[PBE+D3(BJ)] GaNO₄ (space group I-4), Sn substituting for Ga, 1 in 4 (remark: doubtful: it includes the strain energy of another functional's geometry): energy of substitution = 1.96 eV
[GGA-PBE] HfSeTe (space group P3m1), isolated sheet, 3 layers: D(E) averaged from about 0.2 eV below to about 0.2 eV above E_F = 0.208 states/eV per atom
[GGA-PBE] MoN (molybdenum mononitride) (space group P6₃/mmc), O substituting for N, 1 in 16: energy of substitution = -0.50 eV
[GGA-PBEsol] Al2InAs3 (space group Cmc21): formation enthalpy = -0.35 eV per atom
[PW91] Pb₂P₂S₇ (space group C2): calculated smallest direct gap = 1.927 eV
[GGA-PBEsol] ordered GaSe₀.₆₂₅Te₀.₃₇₅, isolated sheet (remark: doubtful): ionization potential = 5.53 eV
[SevenNet-l3i5 (machine-learned potential)] ordered Sn₀.₂Si₀.₈C (space group R3m), B substituting for C (site 5 of 5), 1 in 15: energy of substitution = 1.39 eV
[AM05] VIr₃ (space group I4/mmm), Ag substituting for Ir (site 2 of 2), 1 in 24 (remark: doubtful: it includes the strain energy of another functional's geometry): energy of substitution = 1.55 eV
[PET-MAD-S 1.6+D3(BJ) (machine-learned potential)] Hf₃ZrSSe₇ (space group Cm), isolated sheet, 2 layers: energy of cleavage = 0.34 J m⁻²
[PBE+D3(BJ)] TaWS₄ (space group P-3m1), neutral vacant W site, 36-atom cell, from the pure elements: energy of formation = 5.81 eV
[PBE+D3] In2GaS3, sheet (remark: doubtful): electron affinity χ = 4.37 eV
[DFT-LDA] monoclinic InGaO₃, (100) face, 12.7 Å film: electron affinity χ = 5.30 eV
[r2SCAN meta-GGA] WTeS (space group C2/m), sheet, 1 layer: calculated smallest direct gap = 1.573 eV
[WC] Si₂CGe (space group P6₃mc), neutral vacant Si site (4-fold site), 32-atom cell: D(E) averaged from about 0.4 eV below to about 0.4 eV above E_F = 0.185 states/eV per atom
[PBE0@PBE] 6H-zinc sulfide, (10-10) face, 4.4 Å film: ionization potential = 6.10 eV [measured: ZnS (phase not stated): ionisation energy 7.5 eV]
[GGA-PBEsol] NbGe₂ (niobium digermanide) (space group I4/mmm), (001) face, 17.0 Å film: D(E) averaged from about 0.2 eV below to about 0.2 eV above E_F = 0.321 states/eV per atom